First-principles data

[r²SCAN] Zr at the Cu(111)/α-quartz SiO2(0001) coincidence interface with O-terminated SiO2, most energetically favourable site, 1 impurity atom per 0.66 nm², cell matching 4:1, misorientation 0°, strain on SiO2 2.8%/2.8% (remark: an idealized interface, with no sites tried inside the SiO2): nearest O neighbour distance from the Zr solute = 1.92 Å, nearest Cu neighbour distance from the Zr solute = 2.53 Å, net atomic charge of the Zr solute (Bader) = 2.36 e, Voronoi cell volume of the Zr solute = 12.7 Å³